DFT results

## Pb6SeSTe4 [Cmmm]
GGA-PBEsol results
remark: doubtful: the cell and its end members may not have kept one structure
formation energy referenced to the I4/mmm phases of Pb3SeTe2 and Pb3STe2: 0.704 meV/atom